Formula & Space group & Method & Remark & Mixing energy relative to CsZn$_{4}$PAs$_{2}$ and CsCd$_{4}$PAs$_{2}$ in the P4/mmm structure [meV per atom] \\
\hline
Cs2Zn3Cd5P2As4 & Fmm2 & SevenNet-l3i5 (machine-learned potential) & doubtful: the cell and its end members may not have kept one structure & 20.47 \\
CdZn$_{7}$Cs$_{2}$P$_{2}$As$_{4}$ & Fmm2 & WC & doubtful: it includes the strain energy of another functional's geometry & 10.04 \\